First-principles data

- 4H-SiC (#186), sodium-on-silicon substitution, neutral defect at the silicon k site in 4H, 3 unpaired spins: hybrid DFT (HSE06) (remark: from a small supercell, whose images affect the defect strongly) on-site force constant of Na along the softest direction 7.0 eV/Å², on-site force constant of Na along the intermediate principal axis 8.3 eV/Å², largest eigenvalue of the on-site force-constant matrix of Na 8.4 eV/Å²
- diamond (C), interstitial sodium, q = +1: hybrid DFT (HSE06) (remark: from a small supercell, whose images affect the defect strongly) Na self-force constant (same in all directions) 57.3 eV/Å²
- zinc-blende GeSi (F-43m), interstitial Na, ordered model, charge +1: DFT (r2SCAN) Na self-force constant (same in all directions) 7.6 eV/Å²
- BN (F-43m), interstitial Na, charge +1: DFT (r2SCAN) Na self-force constant (same in all directions) 45.0 eV/Å²
- beta-Si3N4 (P63/m), Na on Si's site, charge -3: hybrid DFT (HSE06) (remark: its small supercell probably lowers the symmetry) on-site force constant of Na along the softest direction 9.2 eV/Å², on-site force constant of Na along the intermediate principal axis 12.2 eV/Å², largest eigenvalue of the on-site force-constant matrix of Na 15.6 eV/Å²